{"compound": "Pt6GaAl", "space_group": "P4/mmm, No. 123", "method": "r²SCAN", "E_form [eV atom⁻¹]": -0.59}
{"compound": "Bi6MnSe10", "space_group": "R-3m, No. 166", "method": "r²SCAN+rVV10", "E_form [eV atom⁻¹]": -0.49}
{"compound": "C11H9N3O2S", "space_group": "P2_1, No. 4", "method": "r²SCAN+rVV10", "E_form [eV atom⁻¹]": 0.02}
{"compound": "VRh6Ge", "space_group": "P4/mmm", "method": "r²SCAN", "E_form [eV atom⁻¹]": -0.35}
{"compound": "Mg8Cu2Au", "space_group": "C2/m, No. 12", "method": "r²SCAN", "E_form [eV atom⁻¹]": -0.15}
{"compound": "SmTmS3", "space_group": "Pnma", "method": "r²SCAN", "E_form [eV atom⁻¹]": -2.40}
{"compound": "Sr2PtGa4Sn2", "space_group": "I4/mmm, No. 139", "method": "r²SCAN", "E_form [eV atom⁻¹]": -0.51}
{"compound": "Ti2ReZn", "space_group": "P4/mmm, No. 123", "method": "r²SCAN", "E_form [eV atom⁻¹]": -0.41}
{"compound": "La5Mg4Ga", "space_group": "P4/mmm, No. 123", "method": "r²SCAN", "E_form [eV atom⁻¹]": -0.22}
{"compound": "Ni2NbAl", "space_group": "P6_3/mmc, No. 194", "method": "r²SCAN", "E_form [eV atom⁻¹]": -0.47}
{"compound": "C12H10BrN3O2S", "space_group": "P-1", "method": "r²SCAN+rVV10", "E_form [eV atom⁻¹]": -0.12}
{"compound": "K3Ce(PO4)2", "space_group": "P21/m", "method": "r²SCAN+U", "E_form [eV atom⁻¹]": -2.90}
{"compound": "CrMnAlB2", "space_group": "Amm2, No. 38", "method": "r²SCAN", "E_form [eV atom⁻¹]": -0.39}
{"compound": "LiGdP2S6", "space_group": "P-1, No. 2", "method": "r²SCAN", "E_form [eV atom⁻¹]": -1.06}
{"compound": "PuS2O9", "space_group": "P-1, No. 2", "method": "r²SCAN+U", "E_form [eV atom⁻¹]": -1.88}
{"compound": "Rb3Ag2CdCl9", "space_group": "P-3m1, No. 164", "method": "r²SCAN+rVV10", "E_form [eV atom⁻¹]": -1.49}
{"compound": "Ta2P3Se8", "space_group": "Pbam, No. 55", "method": "r²SCAN+rVV10", "E_form [eV atom⁻¹]": -0.38}
{"compound": "Y5Ru2O12", "space_group": "C2/m, No. 12", "method": "r²SCAN", "E_form [eV atom⁻¹]": -2.98}
{"compound": "AcV3O9", "space_group": "C2221", "method": "r²SCAN", "E_form [eV atom⁻¹]": -2.84}
{"compound": "SrLaCrSnO6", "space_group": "Pc, No. 7", "method": "r²SCAN+U", "E_form [eV atom⁻¹]": -2.85}
{"compound": "CrGeS3", "space_group": "P21/m", "method": "r²SCAN+rVV10", "E_form [eV atom⁻¹]": -0.66}
{"compound": "CaEuCu2Sb2", "space_group": "P-3m1, No. 164", "method": "r²SCAN", "E_form [eV atom⁻¹]": -0.81}
{"compound": "Na3MnCr2O6", "space_group": "C2/m, No. 12", "method": "r²SCAN+U", "E_form [eV atom⁻¹]": -2.18}
{"compound": "Hf3Zr3GaBi2", "space_group": "P-62m, No. 189", "method": "r²SCAN", "E_form [eV atom⁻¹]": -0.48}
{"compound": "Cs6Au5H", "space_group": "C2/m, No. 12", "method": "r²SCAN", "E_form [eV atom⁻¹]": -0.28}
{"compound": "CsRbS2", "space_group": "Pnma, No. 62", "method": "r²SCAN+rVV10", "E_form [eV atom⁻¹]": -1.13}
{"compound": "Y4Ru3Pd", "space_group": "P4/mmm", "method": "r²SCAN", "E_form [eV atom⁻¹]": -0.48}
{"compound": "BaEuSiS4", "space_group": "P2_1/m, No. 11", "method": "r²SCAN+rVV10", "E_form [eV atom⁻¹]": -1.87}
{"compound": "CsClF4", "space_group": "I4/mcm, No. 140", "method": "r²SCAN", "E_form [eV atom⁻¹]": -1.54}
{"compound": "PdN2Se", "space_group": "Cmcm, No. 63", "method": "r²SCAN+rVV10", "E_form [eV atom⁻¹]": -0.09}
{"compound": "NaCuCdF6", "space_group": "P-31c, No. 163", "method": "r²SCAN", "E_form [eV atom⁻¹]": -2.25}
{"compound": "ScPtAl2", "space_group": "Cmcm, No. 63", "method": "r²SCAN", "E_form [eV atom⁻¹]": -1.05}